Rb₂I₂Cl₁₁F (space group Cm), distant pair; optPBE-vdW (remark: doubtful: the cells may differ in a second way, such as a distortion that only some of them made, so their differences needn't come from the stated change); computed widest band gap in the vicinity of the Fermi level: 2.239 eV; computed E_LUMO − E_HOMO: 2.239 eV
LaH₂Cl (space group R-3m), two-dimensional structure, layer count 2; rVV10; energy of cleavage: 0.27 J/m2
Pd6AuZn (space group P4/mmm), neutral Pd-on-Au antisite, 32-atom cell, from the pure elements; DFT-r2SCAN; formation enthalpy: 0.16 eV
TiTaC2 (space group P2/m), V substituting for Ti (site 2 of 2), 1 in 6; DFT-PBEsol; substitution energy E_sub: 1.22 eV
Ag₅Pd₄ (space group C2/m), substitutional copper on the palladium site (Cu_Pd) (next to 8 Ag and 4 Pd), 1/16 substitution; HSE03; density of states N(E) averaged over approximately E_F ± 0.4 eV: 0.244 states/eV per atom
ScAl5N6 (space group P31m), (10-10) surface, 9.6 Å film; HISS; computed band-gap energy: 4.90 eV
Cu3Au-type InPt₃, (311) surface plane, 3.6 Å thin film; r2SCAN+SOC (remark: doubtful: it includes the strain energy of another functional's geometry); E_surf: 1.59 J/m2
Ga₃Ru₂Ca (space group Cmcm), substitutional cobalt on the ruthenium site (Co_Ru), 1/8 substitution; PBEsol+DMFT; maximum long-time d-shell magnetic moment in the paramagnetic phase: 0.201 μB; instantaneous d-shell moment (maximum over sites): 1.448 μB
RbK2Cu3As2 (space group R-3m), neutral As vacancy, 32-atom cell; DFT-PBEsol (remark: doubtful: the moment doesn't fit the electron count, so bands are partly filled on this k-mesh); total magnetization of the cell: 0.778 μB; highest spin magnetic moment among all atomic sites: 0.028 μB
GaAlNb₆ (space group Pm-3); DFT-PBEsol; mean atomic volume: 16.9 Å³ per atom
Zn₂Cu₃Mg (space group P6₃/mmc), (10-10) surface plane, 7.2 Å thin film; WC (remark: doubtful: it includes the strain energy of another functional's geometry); E_surf: 1.95 J/m2
Co₂V₃Ta (space group Fmm2); HSEsol; computed band-gap energy: 0.00 eV